Computed values

Within PBEsol, the (100) face of ordered CdS0.4Se0.4Te0.2 (Imm2, no. 44) (4.3 Å film) is found to have an electron affinity (EA) of 3.74 eV.